First-principles data

α-cristobalite SiO₂(101) surface with 4.9 OCH₃ groups per nm², C atom (in C2H5S; bonded to 3 H and C) of reacted EtSH (split into C3H8S (with CH3 from the slab, with no bond to the surface) and H (on O)), surface coverage 0.61 nm⁻² by PBEsol ΔSCF on r2SCAN+rVV10 geometries (remark: not checked against measurements; other products may be lower) -> ΔE_B(C 1s) relative to C bonded to 3 H and C in C2H5SH(g) -1.05 eV
dimerized Si(100) (2×1) with a monolayer of F, one on each dimer atom, C atom (in C6H18N3Ti; bonded to 3 H and N; one of 6 alike) of reacted Ti(NMe2)4 (split into C6H18FN3Ti (with F from the slab, with no bond to the surface) and C2H6N (on Si)), surface coverage 0.85 nm⁻² by PBEsol ΔSCF on r2SCAN+rVV10 geometries (remark: not checked against measurements; other products may be lower) -> C 1s core-level shift vs. C bonded to 3 H and N in gas-phase Ti(NMe2)4, averaged over 8 such atoms 0.59 eV
AlN, Hf–C complex (Hf_Al–C_N), charge 0, atom: C with 3 Al at 1.92 Å and 1 Hf at 2.03 Å, part of the defect by HSE06 ΔSCF on r2SCAN geometries (remark: such values missed their lab check) -> ΔE_B(C 1s) relative to C_N (q = -1) 0.99 eV
(2×2)-O/Ru(0001) (0.25 ML, hcp hollow), C atom (bonded to H, 2 C and Hf; one of 10 alike) of intact adsorbed HfCp2Me2, surface coverage 0.99 nm⁻² by r2SCAN ΔSCF on r2SCAN+rVV10 geometries (remark: not checked against measurements; at best metastable, as a reacted form is lower; the hole is probably overscreened in this small cell) -> core-level C 1s binding-energy shift (relative to C bonded to H, 2 C and Hf in gaseous HfCp2Me2, after adding the adsorbate-free surface's work function) 0.38 eV